Calculated properties

- the reaction CH2N* → HCN* + H* on Al/Ru-terminated RuAl(110): r2SCAN+rVV10//rev-vdW-DF2 (remark: the same calculation in rev-vdW-DF2 missed its lab check; the slab's lower magnetic state isn't used) activation barrier from the adsorbed reactant 0.70 eV
- reaction Si2H6* → SiH3SiH2* + H* on Si-terminated PtSi(011) (axes b < a < c) precovered with 3.8 CH3 per nm², A = 1.58 nm²: r2SCAN+rVV10//rev-vdW-DF2 (remark: the same calculation in rev-vdW-DF2 missed its lab check on clean surfaces' barriers) activation barrier from the adsorbed reactant 0.25 eV, reverse activation barrier from the separately adsorbed products 1.82 eV, energy of the transition state less that on the clean surface, both relative to the gas -0.02 eV
- reaction AlI* → Al* + I* on Al/Co-terminated CoAl(110) precovered with 6.6 O per nm², A = 0.91 nm²: RPBE//rev-vdW-DF2 activation barrier from the adsorbed reactant 0.98 eV, reverse activation barrier from the separately adsorbed products 0.31 eV
- the reaction CH2C(O)CHCC* → CHC(O)CHCC* + H* on Rh(100): rev-vdW-DF2 (remark: this method missed its lab check) activation barrier from the adsorbed reactant 0.93 eV
- surface reaction SiH₄* → SiH₃* + H* on silicon-terminated TaSi₂(101̄2) precovered with 7.9 CH₃O/nm², A = 1.53 nm²: RPBE//rev-vdW-DF2 (remark: the surface itself rearranges; the layer rearranges into a lower form than its reference; an adsorbed state may be short-lived; it may split as it lands; the layer has a lower arrangement that the search missed; counts from the reactant's rearranged layer; the top may be too high, as its layer is in a higher form than the reactant's; the search may have missed a lower arrangement of the layer; may include a further rebuilding of the surface; the reactant is unbound in this method, so this means little) activation barrier from the adsorbed reactant 1.39 eV
- the reaction Ir(cod)(Cp)* → Ir(Cp)* + cod* on Ir(111) precovered with 1.2 (Cp) per nm², 1.61 nm² cell, cod: 1,5-cyclooctadiene: r2SCAN+rVV10//rev-vdW-DF2 (remark: the same calculation in rev-vdW-DF2 missed its lab check on clean surfaces' barriers; a stray imaginary mode, so a lower structure may lie near; DFT didn't follow the whole path) activation barrier from the adsorbed reactant 2.12 eV, energy of the transition state relative to the gas-phase reactant 0.79 eV
- dissociation of adsorbed Al(CH₃CH(CH₂)CH₃)3I into adsorbed Al(CH₃CH(CH₂)CH₃)3 and adsorbed I on Al-terminated D0₂₃-ZrAl₃(110): RPBE//rev-vdW-DF2 (remark: an adsorbate has partly split; a reactant or product has no intact minimum) activation barrier from the adsorbed reactant 0.71 eV
- splitting of surface-bound SiClI₃ into surface-bound SiClI₂ and one iodine adatom on the molybdenum/silicon-terminated (110) face of tetragonal MoSi₂: r2SCAN+rVV10//rev-vdW-DF2 (remark: the same calculation in rev-vdW-DF2 missed its lab check; the barrier may be too low, as DFT didn't follow the whole path) activation barrier from the adsorbed reactant 0.32 eV, energy of the transition state relative to the gas-phase reactant -2.69 eV
- reaction AlH(acac)* → AlH* + acac* on Al-terminated NiAl(100), acac: acetylacetonate: rev-vdW-DF2 (remark: this method missed its lab check) activation barrier from the adsorbed reactant 0.84 eV
- SiBr₂Cl* → SiBrCl* + Br* on the Sc/Si-terminated ScSi(010) surface (lattice constants c < a < b): r2SCAN+rVV10//rev-vdW-DF2 (remark: the same calculation in rev-vdW-DF2 missed its lab check; the saddle has no imaginary mode on a rigid slab; the barrier may be too low, as DFT didn't follow the whole path) activation barrier from the adsorbed reactant 0.02 eV
- reaction Co(acac)3* → Co(CH3C(O)CHC(CH2)O)(acac)2* + H* on Co/Si-terminated CoSi(100) precovered with 2.6 CH3 per nm², 1.56 nm² cell, acac: acetylacetonate: rev-vdW-DF2 (remark: this method missed its lab check on clean surfaces' barriers) activation barrier from the adsorbed reactant 0.64 eV, energy of the transition state less that on the clean surface, both relative to the gas 0.24 eV
- the reaction Ru(CH2CHCHCH2)(PhEt)* → Ru(CH2CHCHCH)(PhEt)* + H* on Ru(10-15) precovered with 5.9 NH per nm², 1.69 nm² cell, PhEt: ethylbenzene: r2SCAN+rVV10//rev-vdW-DF2 (remark: the same calculation in rev-vdW-DF2 missed its lab check on clean surfaces' barriers; the layer rearranges into a higher form than its reference, and a lower one may exist; the search may have missed a lower arrangement of the layer) activation barrier from the adsorbed reactant 0.74 eV, energy of the transition state relative to the gas-phase reactant -2.48 eV
- reaction IrCl* → Ir* + Cl* on Al/Ir-terminated IrAl(110) precovered with 6.8 Al(CH3) per nm², A = 1.02 nm²: rev-vdW-DF2 (remark: this method missed its lab check on clean surfaces' barriers; only an estimate, as no saddle converged) activation barrier from the adsorbed reactant 1.98 eV, energy of the transition state less that on the clean surface, both relative to the gas -0.61 eV
- elementary step HCOOH* → CHOH* + O* on (CH₃)₃CN-covered Mo(110) with 1.7 preadsorbed (CH₃)₃CN per nm², A = 1.75 nm²: RPBE//rev-vdW-DF2 activation barrier from the adsorbed reactant 0.41 eV, reverse activation barrier from the separately adsorbed products 1.65 eV
- the reaction BH2N(C(CH3)(NCH3))(CH3)* → Me-amd* + BH2* on Ni(111), Me-amd: N,N'-dimethylacetamidinate: r2SCAN+rVV10//rev-vdW-DF2 (remark: the same calculation in rev-vdW-DF2 missed its lab check; a lower, chelated state may have been missed) activation barrier from the adsorbed reactant 0.93 eV
- the reaction SiFI* → SiF* + I* on Si-terminated ZrSi2(021) (axes c < a < b): optB88-vdW//rev-vdW-DF2 (remark: the same calculation in rev-vdW-DF2 missed its lab check) activation barrier from the adsorbed reactant 0.24 eV
- the reaction Al(C2H5)3* → Al(C2H5)2* + C2H5* on Al/Sc-terminated Al3Sc(111) precovered with 2.5 acac per nm², 2.03 nm² cell, acac: acetylacetonate: rev-vdW-DF2 (remark: this method missed its lab check on clean surfaces' barriers; the layer rearranges into a higher form than its reference, and a lower one may exist) activation barrier from the adsorbed reactant 0.66 eV
- the reaction CCHC(O)O* → CHC* + CO2* on Pt(111): rev-vdW-DF2 (remark: this method missed its lab check) activation barrier from the adsorbed reactant 1.03 eV
- the reaction CO2* → CO* + O* on Si-terminated Mo3Si(110) precovered with 3.0 CO per nm², 1.35 nm² cell: RPBE//rev-vdW-DF2 (remark: the reactant is unbound in this method, so this means little) activation barrier from the adsorbed reactant 0.23 eV
- reaction cyclo[C(CHC)CCHCHCH]* → cyclo[CCCHCHCH]* + CHC* on Al-terminated Ni2Al3(10-11): RPBE//rev-vdW-DF2 activation barrier from the adsorbed reactant 1.72 eV
- reaction Co(acac)3* → Co(CH3C(O)CHC(CH2)O)(acac)2* + H* on Si-terminated CoSi2(111) precovered with 4.0 I per nm², 1.49 nm² cell, acac: acetylacetonate: r2SCAN+rVV10//rev-vdW-DF2 (remark: the same calculation in rev-vdW-DF2 missed its lab check on clean surfaces' barriers) activation barrier from the adsorbed reactant 1.62 eV, energy of the transition state relative to the gas-phase reactant 0.49 eV
- NH* decomposition to H* + N* on Si-terminated HfSi(210) (axis convention b < c < a): optB88-vdW//rev-vdW-DF2 (remark: the same calculation in rev-vdW-DF2 missed its lab check) activation barrier from the adsorbed reactant 1.67 eV
- SiH₂Cl₂* → SiH₂Cl* + Cl* elementary reaction on Si-terminated MnP-type RhSi ((011) facet, axes b < a < c) with an F precoverage of 10.1 per nm², A = 1.58 nm²: rev-vdW-DF2 (remark: this method missed its lab check on clean surfaces' barriers; the surface itself rearranges; the layer rearranges into a lower form than its reference; the layer has a lower arrangement that the search missed; counts from the reactant's rearranged layer; the top may be too high, as its layer is in a higher form than the reactant's; may include a further rebuilding of the surface; only an estimate, as no saddle converged) activation barrier from the adsorbed reactant 0.45 eV
- decomposition of Si₂H₆* to SiH₃SiH₂* + H* over silicon-terminated NiSi₂(111) with preadsorbed nickel (15.6 atoms/nm²), A = 1.15 nm²: optB88-vdW//rev-vdW-DF2 (remark: the same calculation in rev-vdW-DF2 missed its lab check on clean surfaces' barriers; the surface itself rearranges; an adsorbate has partly split) activation barrier from the adsorbed reactant 0.63 eV
- reaction Ti(HN(CH3)2)CpN* → TiCpN* + HN(CH3)2* on N/Ti-terminated TiN(100): RPBE//rev-vdW-DF2 activation barrier from the adsorbed reactant 1.00 eV
- the reaction Ir(cyclo[CCH2CH2CHCHCH2CH2CH])(EtCp)* → Ir(EtCp)* + cyclo[CCH2CH2CHCHCH2CH2CH]* on Si-terminated IrSi(011) (axes b < a < c): RPBE//rev-vdW-DF2 (remark: the barrier may be far too high, as the path may not begin at the reactant's lowest pose) activation barrier from the adsorbed reactant 1.23 eV
- SiBrCH₃* dissociation into CH₃* and SiBr* on W(110): optB88-vdW//rev-vdW-DF2 (remark: the same calculation in rev-vdW-DF2 missed its lab check; the path may rise further; only an estimate, as no saddle converged) activation barrier from the adsorbed reactant 0.19 eV
- reaction chd* → cyclo[CH2CHCHCHCHCH]* + H* on Si/Ti-terminated C54-TiSi2(131) (axes a < b < c), chd: 1,3-cyclohexadiene: r2SCAN+rVV10//rev-vdW-DF2 (remark: the same calculation in rev-vdW-DF2 missed its lab check) activation barrier from the adsorbed reactant 0.60 eV, energy of the transition state relative to the gas-phase reactant -1.34 eV
- reaction SiH₃N(CH₃)₂* → SiH₂N(CH₃)₂* + H* on Si-terminated tetragonal WSi₂(112) precovered with 4.0 N(CH₃)₂ per nm², A = 1.24 nm²: RPBE//rev-vdW-DF2 (remark: the reactant is unbound in this method, so this means little) activation barrier from the adsorbed reactant 2.18 eV